Calculated properties

crystal  space group  system  theory  remark  result
initially bare amorphous InGaZnO4, after adsorbing 7.7 HCl per nm²  -  removal of one surface atom as H2O(g), 1.16 nm² cell  HSE06//r2SCAN+rVV10  not checked against measurements; a rebuilt layer, which a real surface needn't reach; an upper bound; one patch of a glass that a learned potential made  removal energy of the most easily removed site found, with surface species providing any ligands 1.26 eV
NH2 adsorbed on β-Si3N4(10-10) with 4.5 NH2 and 4.5 NH per nm²  -  associative (non-dissociative) adsorption at 0.76 nm⁻²  r2SCAN+rVV10  -  deformation energy of the surface 0.10 eV; adsorbate distortion energy 0.00 eV; interaction energy (E_int) of the distorted fragments, adsorbate and surface -0.48 eV; change in nonlocal dispersion energy on adsorption -0.11 eV; ΔE_ZPE on adsorption 0.06 eV; highest adsorbate harmonic frequency 3412 cm-1
LaCl3(10-10) slab  -  reaction La* + Cl* + Hdmae(g) → La(dmae)* + HCl(g) (dmae = 2-dimethylaminoethoxide) at a top La atom (originally bonded to 8 Cl), 1.96 nm² surface cell  HSE06-D3(BJ)//r2SCAN+rVV10  not checked against measurements  reaction energy of the ligand's uptake -0.23 eV
unsupported (001) nanosheet comprising 6 cationic layers of m-ZrO2 (P21/c)  -  bare 2×1 supercell of 54 Å² with 2 Y substituting for Zr and 1 O vacancy, dopants in cation layer 2 from the surface  LDA on r2SCAN+rVV10 geometries  not checked against measurements; includes a lasting rearrangement of the host  doping reaction energy (reactant: bixbyite Y2O3, by-product: monoclinic ZrO2) -0.101 eV per Y; doping-induced shift of the dopant-side vacuum level relative to the far-side vacuum level -0.51 eV
alpha-quartz silica  P3221  N_O–Li_i center, charge -1, spin 1/2, about C1 symmetry, nucleus: Si with 4 O at 1.66 to 1.74 Å, with the most spin  DD-PBE0 on HSE06 geometries  this charge is never the stable one; the isotropic part lacks core polarization  Si-29 contact hyperfine constant -986 MHz; axial spin-dipolar term b of the ²⁹Si A-tensor (A∥ = a_iso + 2b) -40.3 MHz
amorphous ternary oxide containing gallium and zinc in a mole ratio of 1 to 5  -  O atom (bonded to 1 Ga and 3 Zn; 2.68 Å from the defect) at an O vacancy holding two H (charge 0; as two H on metals; the missing O was bonded to 2 Ga and 1 Zn; nearest metals Ga at 1.8 Å, Zn at 2.0 Å, Ga at 2.8 Å, Zn at 3.2 Å and Zn at 3.3 Å)  LAK on r2SCAN geometries  such values missed their lab check; a learned potential made the glass; includes a lasting rearrangement of the glass  NQCC C_Q for ¹⁷O 3.25 MHz
amorphous ternary oxide containing indium and zinc in a mole ratio of 2 to 1  -  In atom (with a share of the trapped electrons; neighbours O at 2.12, 2.13, 2.22 and 2.25 Å; nearest metal In at 2.85 Å; 1.96 Å from the defect) at an O vacancy (charge 0; the missing O was bonded to 3 In and 1 Zn; nearest metals In at 2.0 Å, In at 2.1 Å, In at 2.5 Å, Zn at 2.8 Å and In at 3.0 Å)  DFT-r2SCAN  such values missed their lab check, which had only other elements; a learned potential made the glass; it may ionize in a larger cell; the sign means little, as η is near 1  C_Q(¹¹⁵In) 171 MHz; electric field gradient asymmetry parameter 0.91
gallium arsenide (GaAs)  -  V_Ga-mediated Fe_Ga diffusion, path: the lowest for long-range travel, charge -3  DD-r2SCAN  the same calculation in r2SCAN missed its lab check  migration volume ΔVm = ∂Em/∂P -0.7 Å3; strain derivative of the migration barrier for biaxial strain in the (001) plane (tensile positive), minimum over orientations -30 meV/%; rate of change of the diffusion barrier with equibiaxial tensile strain in the (001) plane, highest value over orientations 68 meV/%; minimum strain derivative of the migration barrier over orientations, uniaxial stress along [110] (tensile strain positive) -37 meV/%; max. dE_m/dε over orientations (uniaxial stress ∥ [110], tensile ε > 0) 47 meV/%
cubic rocksalt (B1) GaN with calcium and tin substituting 8.33% and 8.33% of the cations, respectively  -  unstressed, disorder represented by a single Ga40Ca4Sn4N48 quasirandom cell  r2SCAN+rVV10  this method missed its lab check  ΔE vs. wurtzite (B4) 657.3 meV per formula unit
Ir(acac)(CO)2(g) + PH3(g) → Ir(PH2)(CO)2(g) + Hacac(g)  -  Hacac: acetylacetone (enol), acac: acetylacetonate  transition-state theory with Eckart tunneling on ωB97M-V//ωB97X-D3(BJ)  this method missed its lab check on rates; in ωB97M-V at 300 °C it's limited by the products' separation, so only an upper bound  decadic logarithm of the fraction of reactive collisions in the infinite-pressure limit at 100 °C -18.3; decadic logarithm of the fraction of reactive collisions in the infinite-pressure limit at 200 °C -13.9; decadic logarithm of the fraction of reactive collisions in the infinite-pressure limit at 300 °C -11.0; decadic logarithm of the fraction of reactive collisions in the infinite-pressure limit at 400 °C -9.2
unsupported monolayer h-BN  -  one impact of a neutral 25 eV Ar atom, incident along the normal, on a line that passes 0.08 Å from N at the top and 1.38 Å from B at the top, slab at 0 K, at the moment of the greatest force on the projectile  RPBE on r2SCAN geometries  not checked against measurements; one trajectory, not a mean  E_pot − E_pot(slab at rest, projectile at ∞) 10.37 eV
cubic yttrium oxide  -  Bi_Y defect, at the Y site with 6 O neighbors (average distance 2.28 Å), spin moment 1 μB in the +1 charge state and 0 μB in the 0 charge state  HSE06 + one-dimensional multiphonon theory  one charge is never the lowest (negative U); the host also self-traps holes; such values missed their lab check badly, and real capture can be far faster  hole capture cross section by direct multiphonon emission at 300 K for the defect in charge state 0 7.5e-17 cm²; hole capture cross section by direct multiphonon emission at 150 K for the defect in charge state 0 7e-17 cm²; hole capture cross section by direct multiphonon emission at 450 K for the defect in charge state 0 1e-16 cm²; hole capture coefficient Cp at 300 K by direct multiphonon capture, initial charge state 0 5.1e-10 cm³/s; apparent activation energy Eσ for hole capture at charge 0, from the cross-section near 300 K 0.01 eV
GaN  P63mc  In on Ga's site at the threading edge (a-type) dislocation, Burgers vector 1/3⟨11-20⟩, line along [0001], glide plane (1-100), core structure: 8 ring, one defect per 10.4 Å of line  HSE06 on r2SCAN geometries  not checked against measurements  stable q (core site, EF − EV = Eg/2) 0.00 e; lowest-formation-energy charge state in the bulk crystal, EF at midgap 0.00 e
hydroxylated α-Al2O3(0001), with 15.3 bridging OH per nm²  -  reaction O-GaMe2* + H2O → O-GaMe(OH)* + CH4 (co-reactant's ligand exchange; following O-H* + GaMe3 → O-GaMe2* + CH4; the grafted Ga is bonded to one O and one OH of the surface), 1.37 nm² cell  HSE06-D3(BJ)//r2SCAN+rVV10  r2SCAN+rVV10 missed its lab check on barriers  reaction barrier with respect to the adsorbed initial state 1.18 eV; barrier height measured from the separated reactants 0.52 eV; reverse activation energy relative to the adsorbed products 1.47 eV
a rearranged form of hydroxylated tetragonal SrTiO3(001), SrO-ended, with OH that bridge two Sr and lattice OH, after replacing 6.6 OH per nm² by Br  -  1.21 nm² cell  rev-vdW-DF2//r2SCAN+rVV10  a rebuilt layer, which a real surface needn't reach  vacuum-level shift ΔE_vac from the unmodified surface, with the slab-interior potential as reference 2.77 eV
Si(100)-(2×1), with one H on each dimer atom  -  reaction Si-H* + W(NtBu)2(NMe2)2 → Si-NMe2* + WH(NtBu)2(NMe2) (ligand's swap with surface hydrogen), 1.18 nm² cell  transition-state theory on HSE06-D3(BJ)//r2SCAN+rVV10  not checked against measurements  base-10 log of the elementary-step rate constant, in s⁻¹, from the adsorbed initial state at 100 °C -0.6; base-10 log of the elementary-step rate constant, in s⁻¹, from the adsorbed initial state at 200 °C 2.0; base-10 log of the elementary-step rate constant, in s⁻¹, from the adsorbed initial state at 300 °C 3.8; base-10 log of the elementary-step rate constant, in s⁻¹, from the adsorbed initial state at 400 °C 5.0
glassy GeO2  -  reaction Ge-O + NH3 → Ge-NH2 + H-O of one molecule with one Ge-O bond, local geometry of one site selected for a low transition state: Ge–O 1.75 Å, Ge–O–Ge 160°, 4 O nearest neighbours at the attacked Ge, 2 Ge at the leaving O  transition-state theory on r2SCAN+rVV10  not checked against measurements; a learned potential made the glass; may be several orders of magnitude too high; rough, as the saddle's unstable mode wasn't resolved; the product is barely a minimum; no tunnelling or back reaction  log₁₀ k (k in s⁻¹, from the reactant complex, 25 °C) -2.0; log₁₀ of the pseudo-first-order rate constant per bond in s⁻¹, in equilibrium with gas at 1 bar and 25 °C -2.0
clean Mo(110) surface  -  band of the C-H stretch of CH3 bonded to three Mo (one mode per cell) at the reacting site before the step Me* → CH2* + H* (earlier: Me is adsorbed alone), cell area 1.1 nm²  rev-vdW-DF2  such values missed their lab check in r2SCAN+rVV10  harm. freq. 2798 cm-1
monoclinic hafnium oxide  -  Sc_Hf–Zr_Hf center, charge 0, spin 1/2, about C1 symmetry, nucleus: Hf with 7 O at 2.03 to 2.21 Å, 2.14 Å from the atom with the most spin  DFT-HSE06  the isotropic part lacks core polarization  Hf-177 isotropic HFCC -19.0 MHz; dipolar ¹⁷⁷Hf hyperfine coupling constant T (A∥ = a_iso + 2T) -0.80 MHz
CH3CH2I(ad) → C2H5(ad) + I(ad) on Cp/Ru(0001) (Cp precoverage 1.9 × 10¹⁴ cm⁻²)  -  surface cell area 1.59 nm²  optB88-vdW//rev-vdW-DF2  not checked against measurements  energy change of the surface reaction, each species adsorbed on its own -1.29 eV
atomic N coadsorbed with 9.1 preadsorbed NH per nm² on Ir(211)  -  surface cell area 1.09 nm²  optB88-vdW//rev-vdW-DF2  the same calculation in rev-vdW-DF2 missed its lab check on clean surfaces  formation energy w.r.t. NH3(g) + H2(g) 1.44 eV; ΔE_ads relative to the clean surface (positive = weaker adsorption) 1.26 eV
Au2Ca  Imma  single-crystalline, (010) top surface, I ∥ [100], specularity parameter p = 0 at all surfaces  r2SCAN + a Boltzmann size-effect model  not checked against measurements; its bulk resistivity comes from a calculation that missed its lab check  film resistivity ρ at t = 5 nm, T = 295 K 17.0 micro-ohm cm; film resistivity ρ at t = 10 nm, T = 295 K 13.4 micro-ohm cm; film resistivity ρ at t = 20 nm, T = 295 K 11.5 micro-ohm cm
zinc-blende GaP  F-43m  N on P's site next to interstitial H, charge 0, C3v symmetry, local vibrational mode: the 3rd highest of 4, 2-fold degenerate  DFT-r2SCAN  -  harm. freq. 483 cm-1; harmonic mode frequency ω (64-site supercell, Brillouin zone sampled at one point) 485 cm-1; harmonic LVM frequency ω after D-for-H substitution at the defect 470 cm-1; harmonic frequency ω with nitrogen-15 substituted for the defect's nitrogen-14 atom 469 cm-1
bare RuAl(110)  -  ordered monolayer of the thiol C2H6S (R-SH → RS* + ½ H2, R = ethyl), 3.99 molecules per nm², 1 per cell  r2SCAN+rVV10 on rev-vdW-DF2 geometries  this kind of calculation missed its lab check; r2SCAN+rVV10's magnetism here may be an artefact; such changes were mostly too negative  work-function modification Δϕ due to the coating -1.28 eV
one Ga atom on free-standing monolayer 1H-MoS2 with O substituting both S atoms of one column  -  transition state for permeation through the layer  r2SCAN+rVV10  -  out-of-plane distance from the centre plane of the sheet 1.36 Å; q_Bader(Ga) 0.91 e; local magnetic moment on the Ga atom from Hirshfeld partitioning 0.01 μ_B; total magnetic moment 1 μ_B; shortest Ga–O interatomic distance 1.75 Å; shortest Ga–Mo interatomic distance 2.37 Å
N-for-O substitution with extra H near the interface of a-SiO2 capping a-InGaZnO4 (model 2)  -  1.5 Å into the a-InGaZnO4 from interface 1  DFT-HSE06  one site in one model; the passivant doesn't stay bonded at the defect; includes a wider rearrangement of the stack; an unsure charge correction; this method missed its lab check  (+5/0) charge transition level above the VBM of amorphous InGaZnO4 1.62 eV
silver-doped tetragonal HfO2 (space group P42/nmc) with Ag on 6.25% of its cation sites and compensating vacancies on 4.69% of its O sites  -  unstressed, disorder represented by a single Hf30Ag2O61 quasirandom cell  HSE06 on r2SCAN+rVV10 geometries  not checked against measurements; the tetragonal cell is distorted, and is tetragonal only on average  E_HOMO − E_HOMO(polar Pca2_1 phase), anion-aligned 0.19 eV; CBM relative to the polar Pca21 phase's CBM, anion-aligned 0.58 eV
MoSi2  I4/mmm  F trapped at a vacancy of Si, F next to 1 Mo and 4 Si  DFT-r2SCAN  not checked against measurements  ZPE-uncorrected E_bind(F_i–vacancy) with attraction taken as positive 4.18 eV; binding energy Eb between the vacancy and the F interstitial (zero-point vibrations included, positive if binding is favourable) 4.21 eV
Pd_Ta defect 4.0 Å beneath the Al-terminated (110) surface of Al3Ta  -  -  rev-vdW-DF2  this method missed its lab check on pure metals  E_sub (Pd replacing Ta, solid Pd and Ta as references) -0.02 eV
aqueous H3O⁺-assisted H2O2 oxidation of the Si-Si bond of SiH(SiH3)2-SiH3, a cluster model for silicon  -  3 additional explicit water molecules, 1 M preassociated etchant, single-step oxidation  ωB97M-V/SMD//B3LYP-D4  this method missed its lab check  ΔE‡_elec(gas) contribution to ΔG‡ (25 °C) 131.5 kJ/mol; contribution of implicit solvation to the free energy of activation at 25 °C -54.7 kJ/mol; ΔZPE‡ at 25 °C 2.0 kJ/mol; thermal enthalpy contribution to the Gibbs free energy of activation at 25 °C -2.4 kJ/mol; contribution of the entropy of activation to ΔG‡ at 25 °C (−TΔS‡) 57.8 kJ/mol
Li-doped ZnSe (F-43m, 6.9×10²⁰ cm⁻³, 3.12% of Zn sites substituted)  -  host at its undoped r2SCAN lattice constants, with an ordered array of neutral impurities  DFT-r2SCAN  not checked against measurements  average linear lattice strain if the cell were allowed to relax -0.026 %; dopant lattice expansion coefficient β = (Δa/a)/N -0.38 Å3; computed shift in band-gap energy when only the dopants' lattice strain is included 0.003 eV
elementary step SiH3N(CH3)2* → SiH2N(CH3)2* + H* on the Cl-precovered (6.3 per nm²) Si-terminated PtSi(011) surface, axes b < a < c  -  surface cell area 1.58 nm²  rev-vdW-DF2  this method missed its lab check on clean surfaces' barriers  forward activation barrier from the adsorbed reactant 0.85 eV; transition-state energy relative to the gas-phase reactant 0.49 eV